DFT results

Compound  System  Method  Remark  Result
loss of one H atom from adsorbed AlH(CH3)Br to the Al/Sc-terminated Al3Sc(111) surface, leaving Al(CH3)Br* and H*  -  harmonic transition-state theory on rev-vdW-DF2  this method missed its lab check on barriers  log10 of the forward rate constant in s⁻¹ (200 °C) 13.0; log10 of the forward rate constant in s⁻¹ (300 °C) 13.1; log10 of the forward rate constant in s⁻¹ (400 °C) 13.1; log10 of the backward rate constant in s⁻¹ (300 °C, per site at unit coverages) 9.8; log10 of the reaction probability per collision from the gas (300 °C) 0.0
gaseous GeH2Br2  name: dibromogermane  r²SCAN-D4//ωB97X-D3(BJ)  this method's mean absolute error is over its lab check's limit; an electronic state is unsure  vertical ionization energy 10.13 eV
amorphous In-Zn oxide (In:Zn = 1:1)  O vacancy (charge +1; the missing O was bonded to 3 In; nearest metals In at 2.2 Å, In at 2.2 Å, In at 2.4 Å, Zn at 3.2 Å and Zn at 3.4 Å)  LAK on r²SCAN geometries  not checked against measurements; a learned potential made the glass; it may ionize in a larger cell; this form is never the stable one in HSE06  standard deviation of the whole ESR pattern from In, Ga and H hyperfine splittings 155.1 mT; standard deviation of the whole ESR pattern from In, Ga and H hyperfine splittings (without the nucleus that adds most) 96.5 mT; participation ratio of the spin (as a share of a cell of about 160 atoms) 0.083
columnar-ordered Sc-substituted wurtzite GaN (Sc on 50% of cation sites, filled columns parallel to the c axis)  stress-free, Ga24Sc24N48 cell, uniform polarization reversal through the layered hexagonal structure  LDA  not checked against measurements  switching barrier 62.3 meV per formula unit; energy of the reversed state relative to the start, with the dopants left in place -0.1 meV per formula unit